When Sr2TiRuO6 (I4/m) is calculated with rev-vdW-DF2, the calculated energy gap is 0.0 eV.

We ran GW (G0W0@PBE) on AlYO<sub>3</sub> (P3m1) ((0001) plane strained biaxially by +1%) and found that its calculated energy gap is 4.4 eV.

When LiCo<sub>2</sub>AlO<sub>4</sub> (C2/m) is calculated with rigid-ion Morse (force field), the softest optical mode frequency at q = 0 (negative if unstable) is 131.3 cm⁻¹.

We ran r2SCAN+rVV10 on CdIn<sub>2</sub>GeO<sub>4</sub> (P-3m1) and found that its DOS(E<sub>F</sub>) is 0.210 states/eV per atom.